According to r2SCAN, a Na substitutional on Si in orthorhombic silicon carbodiimide nitride (Si2CN4) [Aea2] has a local magnetic moment on the Na atom in charge state -2, within its PAW sphere of 0.00 Bohr magnetons.